Calculated properties

α-cristobalite SiO2(101) surface with 4.9 single silanol groups per nm², band of the O-H stretch of weakly hydrogen-bonded OH bonded to Si (the higher in wavenumber of 2 such; 2 modes per cell) at the reacting site before the step O-H* + Ru(EtCp)(dmpd) → O-Ru(EtCp)* + Hdmpd (dmpd = 2,4-dimethylpentadienyl), 1.6 nm² cell; rev-vdW-DF2; mean length of the bonds involved in the stretch: 0.976 Å